Calculated properties

At the an optimally tuned hybrid with spin-orbit coupling level, RaHgTe2 in I4/mcm, tetragonal shows a theoretical bandgap energy of 2.29 eV.
According to r²SCAN, FeSi22O44(PO4) in P1, triclinic has a V/N of 12.7 Å3/atom.